Calculated properties

1. Sn₄S₅Se₃ (space group Cm, No. 8): PET-OMat-S (machine-learned potential) Hill-averaged shear modulus G_H 24.26 GPa, Hill-averaged Young's modulus 59.00 GPa
2. ZrTi₃O₈ (space group P-4m2, No. 115), (001)-plane biaxial strain: +1.2%: PET-MAD-S 1.6+D3(BJ) (machine-learned potential) volume per atom 12 Å³/atom